Computed values

Within ωB97M-V//r2SCAN+rVV10, the reaction O-ZnCl* + H2O → O-Zn(OH)* + HCl (co-reactant's ligand exchange; following O-H* + ZnCl2 → O-ZnCl* + HCl; the grafted Zn is bonded to one O and two OH of the surface) on hydroxyl-terminated β-Ga₂O₃(010), 5.8 terminal OH and 5.8 bridging OH per nm² (surface supercell of 1.37 nm²) (remark: r2SCAN+rVV10 missed its lab check on barriers; the barrier may be largely the molecule's release from another site; the reference surface relaxed to a lower form) is found to have a ΔE‡ (from the adsorbed state) of 1.61 eV, an apparent barrier referenced to separated reactants of 0.79 eV, an energy barrier of the reverse surface reaction, from adsorbed products of 0.02 eV and an overall reaction barrier, maximum energy rise from any state to a subsequent state, including product desorption of 1.75 eV.
Within RPBE//r2SCAN+rVV10, the etch step (*Ge)2(*SiCl)SiCl + Cl(g) → (*Ge)2SiCl2 + *SiCl• (Cl• breaking the Si-Si dimer bond; Ge in place of two of the site's Si neighbours) on Si(100)-(2×1), with one Cl on each dimer atom (1.18 nm² cell) (remark: r2SCAN+rVV10 missed its lab check on barriers; a structure isn't fully relaxed; its electronic state is in doubt; other bonds change too; semilocal DFT tends to lower or remove radicals' barriers; the etchant has already bound at the start; the path was followed in a higher electronic state; the saddle may be that of another motion) is found to have an activation barrier from an intermediate of 0.22 eV.
Within RPBE//r2SCAN+rVV10, the etch step (*Ge)2(*GeH)GeBr + HF(g) → (*Ge)2GeBrF + *GeH2 (HF breaking the Ge-Ge dimer bond) on H-terminated Ge(100)-(2×1) (one H per dimer atom) (in-plane cell area of 1.28 nm²) (remark: r2SCAN+rVV10 missed its lab check on barriers) is found to have a barrier height ΔE‡ above the adsorbed pre-reaction complex of 1.66 eV, a ΔE‡ measured from the separated reactants of 1.57 eV and a reverse barrier height of 1.41 eV.
The reaction Si-O + CH3OH → Si-OCH3 + H-O of one molecule with one Si-O bond in Si₂N₂O (amorphous) (attack at the Si of one SiO1N3 unit, 1.64 Å bond taken as typical, leaving O shared by 2 Si with a bridging angle of 114°) was studied in r2SCAN+rVV10 (remark: barely checked against measurements; a learned potential made the glass; other bonds change too; probably about 0.2 eV too low, to judge by coupled cluster on molecules; includes the molecule's move from another atom, where it may react more easily; the attacked bond doesn't fully break; a higher saddle may lie on the way), where its reaction barrier measured from the molecule's most stable state beside the bond equals 1.80 eV.
The reaction Si-Si + H2S → Si-SH + H-Si of one molecule with one Si-Si bond in hydrogenated amorphous silicon (a-Si:H) containing 10% hydrogen (H₁₂Si₁₀₈ supercell) (for a typical Si–Si bond of 2.36 Å, with 4 Si neighbors on the attacked atom and 4 on the leaving atom, whose other bonds make angles of 88°, 102° and 111° with this bond) was studied in r2SCAN on r2SCAN+rVV10 geometries (remark: barely checked against measurements; a learned potential made the glass; other bonds change too; probably about 0.2 eV too low, to judge by coupled cluster on molecules; includes the molecule's move from another atom, where it may react more easily), where its reaction barrier measured from the molecule's most stable state beside the bond equals 0.45 eV.
The reaction O-H* + (O)2Zr(NMe2)2* → (O)3Zr(NMe2)* + HNMe2 (later ligand exchange; following O-H* + Zr(NMe2)4 → O-Zr(NMe2)3* + HNMe2 and then O-H* + O-Zr(NMe2)3* → (O)2Zr(NMe2)2* + HNMe2; the grafted Zr is bonded to three O of the surface) on hydroxylated monoclinic HfO2(001), with 7.6 bridging OH per nm² (1.06 nm² cell) was studied in rev-vdW-DF2//r2SCAN+rVV10 (remark: r2SCAN+rVV10 missed its lab check on barriers; may be largely strain), where its Ea equals 0.64 eV, its reverse energy barrier from the product state before desorption equals 1.14 eV and its effective barrier with desorption included (largest climb from any state to a later one along the reaction path) equals 1.08 eV.
Within HSE06-D3(BJ)//r2SCAN+rVV10, the etch step (*Si)2CH2 → the surface without it + CH2(g) (CH2 leaving; once the site has reacted with 1 H2) on H-terminated 4H-SiC(000-1), one H per top C atom (cell area 0.98 nm²) (remark: r2SCAN+rVV10 missed its lab check on barriers; a spin crossing wasn't calculated; no saddle was found; on the hexagonally stacked one of this polytype's two terraces) is found to have an Ea of 4.83 eV.
Within rev-vdW-DF2//r2SCAN+rVV10, the reaction SiH4(g) + H* → SiH3* + H2(g) (exchange with a surface group; the molecule's H atom bonds to the surface group's H atom, and the rest of the molecule stays on the surface) at a surface N atom on InN(000-1):H (H on 3 of every 4 surface atoms, 1.30 nm² slab cell) (remark: not checked against measurements) is found to have a ΔE‡ (from the adsorbed state) of 0.68 eV, an apparent barrier referenced to separated reactants of 0.27 eV, an energy barrier of the reverse surface reaction, from adsorbed products of 0.71 eV and an overall reaction barrier, maximum energy rise from any state to a subsequent state, including product desorption of 0.68 eV.
The ligand transfer F* + AlCl(CH3)2 → CH3* + AlFCl(CH3), which hands CH3 to a top In atom (originally bonded to 6 F; already with 2 CH3 in place of as many F) on (01-12)-oriented InF₃ surface (cell area 1.17 nm²) was studied in rev-vdW-DF2//r2SCAN+rVV10 (remark: r2SCAN+rVV10 missed its lab check on barriers; a higher saddle may lie on the way; a lower path may exist; other bonds change too; the barrier may be largely the molecule's release from another site), where its barrier height measured from the adsorbed state equals 1.72 eV, its energy of the TS referenced to the separated reactants equals -0.60 eV, its transition-state energy relative to the adsorbed products equals 2.17 eV and its overall activation energy with desorption included, taken as the largest climb from any state to a later one equals 2.53 eV.
The reaction O-H* + O-GaEt2* → (O)2GaEt* + C2H6 (later ligand exchange; following O-H* + GaEt3 → O-GaEt2* + C2H6; the grafted Ga is bonded to one O and one OH of the surface) on hydroxylated bixbyite In₂O₃(111) with 3.4 bridging OH/nm² (surface supercell of 1.78 nm²) was studied in HSE06-D3(BJ)//r2SCAN+rVV10 (remark: r2SCAN+rVV10 missed its lab check on barriers; a lower path may exist), where its Ea equals 1.86 eV and its energy barrier of the reverse surface reaction, from adsorbed products equals 1.30 eV.
Within rev-vdW-DF2//r2SCAN+rVV10, the reaction HfCl4 → HfCl3* + Cl* (dissociative adsorption) on adsorbate-free W(110) (surface supercell of 1.13 nm²) (remark: r2SCAN+rVV10 missed its lab check on barriers; a lower path may exist) is found to have a forward barrier, highest climb from a minimum to a saddle point of 0.13 eV and a reverse activation barrier, largest minimum-to-saddle rise of 0.01 eV.
The ligand transfer F* + GeCl4 → Cl* + GeFCl3, which hands Cl to a top Sn atom (originally bonded to 6 F) on (001)-oriented SnF₄ surface (cell area 1.65 nm²) was studied in RPBE//r2SCAN+rVV10 (remark: r2SCAN+rVV10 missed its lab check on barriers), where its barrier height measured from the adsorbed state equals 1.10 eV, its energy of the TS referenced to the separated reactants equals 1.58 eV, its transition-state energy relative to the adsorbed products equals 1.36 eV and its overall activation energy with desorption included, taken as the largest climb from any state to a later one equals 1.58 eV.
The reaction Cl* + H* → HCl(g) (recombinative desorption) at neighbouring atoms of two dimers in one row (Si-Cl and Si-H) on otherwise H-covered Si0.25Ge0.75(001)-2×1 (2.51 nm² cell) was studied in RPBE//r2SCAN+rVV10 (remark: r2SCAN+rVV10 missed its lab check on barriers; a lower path may exist; one random arrangement of the alloy), where its Ea equals 2.72 eV, its energy barrier of the reverse surface reaction, from adsorbed products equals -0.03 eV and its overall reaction barrier, maximum energy rise from any state to a subsequent state, including product desorption equals 2.77 eV.
Within rev-vdW-DF2//r2SCAN+rVV10, the reaction O-H* + YCp3 → O-Y(C5H5)2* + CpH (first ligand exchange) on hydroxylated bixbyite Y₂O₃(111) with 3.1 bridging OH/nm² (surface supercell of 1.94 nm²) (remark: r2SCAN+rVV10 missed its lab check on barriers; a higher saddle may lie on the way) is found to have a ΔE‡ (from the adsorbed state) of 0.71 eV, an apparent barrier referenced to separated reactants of -0.55 eV, an energy barrier of the reverse surface reaction, from adsorbed products of 0.46 eV and an overall reaction barrier, maximum energy rise from any state to a subsequent state, including product desorption of 0.71 eV.
The reaction O-H* + TiF4 → O-TiF3* + HF (first ligand exchange) on anatase TiO₂(001) surface hydroxylated with 4.7 singly coordinated (terminal) OH per nm² (surface supercell of 1.28 nm²) was studied in RPBE//r2SCAN+rVV10 (remark: r2SCAN+rVV10 missed its lab check on barriers; the saddle covers only part of the step), where its ΔE‡ (from the adsorbed state) equals 0.20 eV, its apparent barrier referenced to separated reactants equals 0.33 eV, its energy barrier of the reverse surface reaction, from adsorbed products equals 0.18 eV and its overall reaction barrier, maximum energy rise from any state to a subsequent state, including product desorption equals 0.38 eV.
The reaction Si-Si + HBr → Si-Br + H-Si of one molecule with one Si-Si bond in Si₄₀O₇₀ model of amorphous SiOₓ with x = 1.75 (at the bond with the lowest TS energy found) was studied in r2SCAN+rVV10 (remark: barely checked against measurements; the glass is a bond-switching model; probably about 0.2 eV too low, to judge by coupled cluster on molecules), where its reaction barrier measured from the molecule's most stable state beside the bond equals 1.18 eV.
The etch step (*N)SiF3 + HF(g) + H2O(g) → *NH + H2O(g) + SiF4(g) (HF breaking the last Si-N back bond, with H2O as the proton's relay; once the site has reacted with 2 HF; the site also has a dative bond) on Si₃N₄(0001) (β phase) covered by NH₂ at 6.0 per nm² and NH at 6.0 per nm² (cell area 1.50 nm²) was studied in HSE06-D3(BJ)//r2SCAN+rVV10 (remark: r2SCAN+rVV10 missed its lab check on barriers; the reference surface relaxed to a lower form), where its barrier height measured from the adsorbed state equals 1.44 eV, its energy of the TS referenced to the separated reactants equals 0.09 eV, its transition-state energy relative to the adsorbed products equals 1.93 eV and its overall activation energy with desorption included, taken as the largest climb from any state to a later one equals 1.44 eV.
Within rev-vdW-DF2//r2SCAN+rVV10, the etch step *GaCl + Cl2(g) → *GaCl-Cl + Cl (on 1 P), where Cl is shared with Ga (Cl2 splitting its Cl-Cl bond; once the site has reacted with 1 Cl2) on bare GaP(110) (1.25 nm² cell) (remark: not checked against measurements; a barrierless path may exist; a higher saddle may lie on the way; a lower path may exist; the molecule first splits at other atoms; the saddle covers only a later part of the step) is found to have an activation energy relative to the start of the reaction path of 0.80 eV and a ΔE‡ measured from the separated reactants of -1.92 eV.
The etch step (*CH2)2(*O)SiF + HF(g) + NH3(g) → (*CH2)2SiF2 + *OH + NH3(g) (HF breaking the Si-O back bond, with NH3 as the proton's relay; CH2 in place of two of the site's O neighbours) on α-cristobalite SiO₂(101) at a single-silanol coverage of 4.9 groups/nm² (in-plane cell area of 1.63 nm²) was studied in r2SCAN+rVV10 (remark: this method missed its lab check on barriers), where its barrier height ΔE‡ above the adsorbed pre-reaction complex equals 1.63 eV, its ΔE‡ measured from the separated reactants equals 0.08 eV and its backward activation energy Ea,b (adsorbed products as reference) equals 0.68 eV.
Within RPBE//r2SCAN+rVV10, the reaction Sb (second layer) + Ge (top layer) → Sb (top layer) + Ge (second layer) (direct exchange between the top two layers; the two bonded atoms swap places directly, with no adatom or vacancy to help) on clean Ge(001)-(2×1) surface (surface supercell of 2.56 nm²) (remark: not checked against measurements; a bare dimer is flat rather than buckled in some state; the reference surface relaxed to a lower form) is found to have a forward barrier, highest climb from a minimum to a saddle point of 1.01 eV and a reverse activation barrier, largest minimum-to-saddle rise of 1.52 eV.
Within HSE06-D3(BJ)//r2SCAN+rVV10, the reaction O-H* + NiCp2 → O-Ni(C5H5)* + CpH (first ligand exchange) on hydroxylated α-Al2O3(0001), with 15.3 bridging OH per nm² (1.37 nm² cell) (remark: r2SCAN+rVV10 missed its lab check on barriers) is found to have a ΔE‡ (from the adsorbed state) of 1.79 eV, an apparent barrier referenced to separated reactants of 0.96 eV, a reverse barrier from an intermediate of 1.28 eV and an overall reaction barrier, maximum energy rise from any state to a subsequent state, including product desorption of 1.79 eV.
The reaction GaCl3(g) → GaCl2* + Cl* (dissociative adsorption; GaCl2 goes to the As atom and Cl to the Ga atom) at two bonded surface atoms (bare Ga and bare As) on clean GaAs(110) (1.35 nm² cell) was studied in RPBE//r2SCAN+rVV10 (remark: r2SCAN+rVV10 missed its lab check on barriers), where its ΔE‡ (from the adsorbed state) equals 0.60 eV, its apparent barrier referenced to separated reactants equals -0.37 eV and its activation energy of the reverse reaction equals 0.03 eV.
The etch step *SH + *SH → *S + H2S(g) (H2S forming from SH and a neighbouring SH; once the site has reacted with 2 HCl) on adsorbate-free zinc-blende ZnS(110) surface (cell area 1.22 nm²) was studied in HSE06-D3(BJ)//r2SCAN+rVV10 (remark: not checked against measurements; a higher saddle may lie on the way; a spin crossing wasn't calculated; the initial surface may have a lower form; the path doesn't form the gaseous product; the saddle covers only a later part of the step), where its Ea equals 1.51 eV.
The reaction Sn-O + NH3 → Sn-NH2 + H-O of one molecule with one Sn-O bond in SnO₂ (amorphous) (for one 2.12 Å Sn–O linkage taken as typical, its attacked Sn having 6 bonds to O and its outgoing O bridging 4 Sn at 95°, 100° and 117° to the linkage) was studied in PBE0-D3(BJ) on r2SCAN+rVV10 geometries (remark: barely checked against measurements; a learned potential made the glass; other bonds change too; probably about 0.2 eV too low, to judge by coupled cluster on molecules; the search is unsure in glasses with a metal; includes the molecule's move from another atom, where it may react more easily), where its reaction barrier measured from the molecule's most stable state beside the bond equals 0.75 eV.